Calculated properties

| Formula | Functional | Result |
|---|---|---|
| GaP(110) contacted by Ca | DFT (r2SCAN) | interface energy -2.66 J/m² |
| ZnSe(001) contacted by Na | DFT (r2SCAN) | interface energy -2.37 J/m² |
| Ge(111) contacted by YAs | DFT (r2SCAN) | interface energy 0.230 J/m² |
| Mg on SiGe(110) | DFT (r2SCAN) | interface energy 0.504 J/m² |
| Ga2AsSb(110) contacted by Ti | DFT (r2SCAN) | interface energy -0.816 J/m² |
| In2AsP(110) contacted by Y3Si5 | DFT (r2SCAN) | interface energy -0.171 J/m² |
| Hf3Si2 on InAlAs2(110) | DFT (r2SCAN) | interface energy 0.849 J/m² |
| Ge(100) contacted by Eu | DFT (r2SCAN) | interface energy -1.93 J/m² |
| Cu/Fe metal–metal heterointerface | DFT (r2SCAN) | interface energy 0.772 J/m²; work of separation 3.32 J/m² |
| InGaAs2(110) contacted by Al | DFT (r2SCAN) | interface energy 0.422 J/m² |
| Cd2SeTe(001) contacted by Ti5Si3 | DFT (r2SCAN) | interface energy 0.375 J/m² |
| Si(111) contacted by YGe | DFT (r2SCAN) | interface energy 0.660 J/m² |
| BP(110) contacted by MoSi2 | DFT (r2SCAN) | interface energy 2.18 J/m² |
| Si(111) contacted by V3Ge | DFT (r2SCAN) | interface energy 0.579 J/m² |
| Si(100) contacted by NiGe | DFT (r2SCAN) | interface energy 0.811 J/m² |
| TiC on ZnS(110) | DFT (r2SCAN) | interface energy 0.188 J/m² |
| Ge(110) contacted by Al | DFT (r2SCAN) | interface energy 0.852 J/m² |
| Ru on InAlP2(001) | DFT (r2SCAN) | interface energy 0.822 J/m² |
| GaP(100) contacted by LaSi2 | DFT (r2SCAN) | interface energy 0.153 J/m² |
| ZrGe2 on InGaAs2(001) | DFT (r2SCAN) | interface energy -0.187 J/m² |
| Nb on ZnS(001) | DFT (r2SCAN) | interface energy -0.588 J/m² |
| PtGe2 on GaSb(001) | DFT (r2SCAN) | interface energy 0.373 J/m² |
| Si(110) contacted by IrO2 | DFT (r2SCAN) | interface energy -6.11 J/m² |
| Sc on SiGe(110) | DFT (r2SCAN) | interface energy -2.76 J/m² |
| ZrSi2 on GaP(001) | DFT (r2SCAN) | interface energy 0.182 J/m² |
| ZrC on In2AsP(110) | DFT (r2SCAN) | interface energy 0.239 J/m² |
| Hf3Si2 on GaP(001) | DFT (r2SCAN) | interface energy 0.413 J/m² |
| InGaAs2(110) contacted by C49-TiSi2 | DFT (r2SCAN) | interface energy 0.505 J/m² |
| In2AsP(110) contacted by Ti5Si3 | DFT (r2SCAN) | interface energy 0.298 J/m² |
| ZnS(110) contacted by TaC | DFT (r2SCAN) | interface energy 0.714 J/m² |
| Dy on SiGe(001) | DFT (r2SCAN) | interface energy -2.26 J/m² |
| ZnS(001) contacted by Ti5Ge3 | DFT (r2SCAN) | interface energy 0.0343 J/m² |